First-principles data

When a surface Ru atom (bonded to 9 Ru, and to N and Ta of the adsorbate; 0.2 Å above the adsorbate-free surface's top heavy atom; one of 3 alike) beside the adsorbed product of the step Ta(NMe2)5 → Ta(NMe2)4* + NMe2* on pristine Ru(0001) (coverage 0.99 × 10¹⁴ cm⁻²) is calculated with r²SCAN+rVV10 (remark: the product may have lower forms), the smallest bond length d(Ru–Ru) is 2.64 angstrom, the largest bond length d(Ru–Ru) is 2.89 angstrom, the Ru–N bond length to the adsorbate is 2.21 angstrom and the Ru–Ta bond length to the adsorbate is 2.77 angstrom.